Calculated properties

At the optB88-vdW level, MgLaGe2 [P4/mmm] shows a frequency of the lowest Γ-point optical mode (negative values denote imaginary frequencies) of 81.25 cm^-1.
According to DFT-HSE06, IrRhZnAl [F-43m] (-1.6% biaxial strain in the (110) plane) has a frequency of the lowest Γ-point optical mode (negative values denote imaginary frequencies) of 187.5 cm^-1.
At the DFT-PBEsol level, BaRh2GeP [I4mm] shows a frequency of the lowest Γ-point optical mode (negative values denote imaginary frequencies) of 82.60 cm^-1, a ρ_ph(300 K) in the ab plane of 29.58 μΩ-cm, a phonon-limited resistivity along the c axis at 300 K of 50.18 μΩ-cm, an electron-phonon coupling parameter of 0.380 and a mean free path l_e of conduction electrons at 300 K of 5.969 nm.
At the DFT-HSE06 level, Hf2Si [I4/mcm] shows a frequency of the lowest Γ-point optical mode (negative values denote imaginary frequencies) of 103.4 cm^-1.
According to r2SCAN+rVV10, PbBi2S4 [R-3m] has a frequency of the lowest Γ-point optical mode (negative values denote imaginary frequencies) of 31.08 cm^-1.
At the DFT-r2SCAN level, WPt2 [Immm] (+1% biaxial strain in the (001) plane) shows a frequency of the lowest Γ-point optical mode (negative values denote imaginary frequencies) of 104.8 cm^-1.
At the DFT-r2SCAN level, Au3BiSe4 [C2/m] shows a frequency of the lowest Γ-point optical mode (negative values denote imaginary frequencies) of -92.91 cm^-1.
At the DFT-PBEsol level, Ga4PAs2Sb [I-4] shows a frequency of the lowest Γ-point optical mode (negative values denote imaginary frequencies) of 70.06 cm^-1.
At the DFT-r2SCAN level, ZnAl2Se4 [P-42m] shows a frequency of the lowest Γ-point optical mode (negative values denote imaginary frequencies) of 87.39 cm^-1, a direction-averaged lattice contribution to the thermal conductivity at 300 K of 11.72 W m-1 K-1, a phonon thermal conductivity κ_ph in the plane normal to c at 300 K of 12.89 W m-1 K-1, a lattice contribution to the c-axis thermal conductivity at 300 K of 9.395 W m-1 K-1 and an isotropic average of the lattice thermal conductivity tensor at 300 K in the absence of isotopic disorder of 12.36 W m-1 K-1.
According to DFT-PBEsol, Mg3Y2Mn [P4/mmm] has a frequency of the lowest Γ-point optical mode (negative values denote imaginary frequencies) of 80.54 cm^-1.
According to PET-OMAD-S (machine-learned potential), BeCdSi2As4 [I-4] (-0.75% uniaxial strain along [001]) has a frequency of the lowest Γ-point optical mode (negative values denote imaginary frequencies) of 70.95 cm^-1.
At the DFT-r2SCAN level, AlBP2 [P3m1] (at 6 GPa) shows a frequency of the lowest Γ-point optical mode (negative values denote imaginary frequencies) of 128.5 cm^-1.
According to DFT-HSE06, LaCoP [I41md] (remark: doubtful: a missing or small moment may come from starting with too little spin, or none) has a frequency of the lowest Γ-point optical mode (negative values denote imaginary frequencies) of 80.17 cm^-1.
According to DFT-PBEsol, MgScInS4 [Imma] has a frequency of the lowest Γ-point optical mode (negative values denote imaginary frequencies) of 69.65 cm^-1.
At the DFT-r2SCAN level, 3R-CuGaO2 shows a frequency of the lowest Γ-point optical mode (negative values denote imaginary frequencies) of 132.9 cm^-1, a direction-averaged lattice contribution to the thermal conductivity at 300 K of 32.31 W m-1 K-1, a phonon thermal conductivity κ_ph in the plane normal to c at 300 K of 24.34 W m-1 K-1 and an isotropic average of the lattice thermal conductivity tensor at 300 K in the absence of isotopic disorder of 32.96 W m-1 K-1.
When HfO2 (P21/c) is measured, the thermal conductivity is 1.14 W/(m K) (monoclinic). According to DFT-r2SCAN, monoclinic HfO2 [P21/c] has a frequency of the lowest Γ-point optical mode (negative values denote imaginary frequencies) of 113.0 cm^-1, a direction-averaged lattice contribution to the thermal conductivity at 300 K of 12.45 W m-1 K-1 and an isotropic average of the lattice thermal conductivity tensor at 300 K in the absence of isotopic disorder of 12.50 W m-1 K-1.
At the DFT-PBEsol level, AgHg2InSe4 [I-42m] (-1% biaxial strain in the (001) plane) shows a frequency of the lowest Γ-point optical mode (negative values denote imaginary frequencies) of 22.98 cm^-1.
According to DFT-HSE06, MgRuIrAl [F-43m] has a frequency of the lowest Γ-point optical mode (negative values denote imaginary frequencies) of 138.6 cm^-1.
At the PET-MAD-S 1.6 (machine-learned potential) level, CaHfGa [P4/nmm] shows a frequency of the lowest Γ-point optical mode (negative values denote imaginary frequencies) of 59.56 cm^-1.
According to PET-OMat-S (machine-learned potential), Ca6SnSe2S6 [Fm-3m] has a frequency of the lowest Γ-point optical mode (negative values denote imaginary frequencies) of 86.80 cm^-1.
According to EAM (force field), MoPt2Ag [P4/mmm] has a frequency of the lowest Γ-point optical mode (negative values denote imaginary frequencies) of 63.21 cm^-1.
At the DFT-r2SCAN level, Co2IrSi3 [P4/mmm] (on the lattice of Ru2IrSi3) shows a frequency of the lowest Γ-point optical mode (negative values denote imaginary frequencies) of 65.40 cm^-1.
At the DFT-PBEsol level, ThSiSe [I4/mmm] (+1.5% shear strain between [110] and [001]) shows a frequency of the lowest Γ-point optical mode (negative values denote imaginary frequencies) of -149.9 cm^-1.
According to PET-OMat-S (machine-learned potential), SnC6Si [P3m1] has a frequency of the lowest Γ-point optical mode (negative values denote imaginary frequencies) of 105.7 cm^-1.
According to MEAM (force field), Pt2Cu3 [R-3m] has a frequency of the lowest Γ-point optical mode (negative values denote imaginary frequencies) of 43.06 cm^-1.
According to DFT-PBEsol, GeSn3O8 [Pmmm] has a frequency of the lowest Γ-point optical mode (negative values denote imaginary frequencies) of 84.55 cm^-1, a direction-averaged lattice contribution to the thermal conductivity at 300 K of 18.33 W m-1 K-1 and an isotropic average of the lattice thermal conductivity tensor at 300 K in the absence of isotopic disorder of 18.85 W m-1 K-1.
According to DFT-HSE06, NiAs-type TiS (-2.4% uniaxial strain along [1-100]) has a frequency of the lowest Γ-point optical mode (negative values denote imaginary frequencies) of 255.4 cm^-1.
According to SevenNet-l3i5 (machine-learned potential), K2LaBiS4 [P2/m] has a frequency of the lowest Γ-point optical mode (negative values denote imaginary frequencies) of 29.56 cm^-1.
According to DFT-PBEsol, V3Si2 [P4/mbm] has a frequency of the lowest Γ-point optical mode (negative values denote imaginary frequencies) of 91.71 cm^-1, a ρ_ph(300 K) in the ab plane of 57.95 μΩ-cm, a phonon-limited resistivity along the c axis at 300 K of 117.8 μΩ-cm, an electron-phonon coupling parameter of 0.755 and a mean free path l_e of conduction electrons at 300 K of 1.758 nm.
At the DFT-r2SCAN level, Pt2Si [I4/mmm] (+1.2% biaxial strain in the (100) plane) shows a frequency of the lowest Γ-point optical mode (negative values denote imaginary frequencies) of 128.7 cm^-1.
According to DFT-HSE06, Zn3Al [C2/m] (+2% biaxial strain in the (010) plane, other dimensions held) has a frequency of the lowest Γ-point optical mode (negative values denote imaginary frequencies) of 68.90 cm^-1.
At the DFT-PBEsol level, ZnAlSbTe [R3m] (+1% uniaxial strain along [1-100]) shows a frequency of the lowest Γ-point optical mode (negative values denote imaginary frequencies) of 43.57 cm^-1.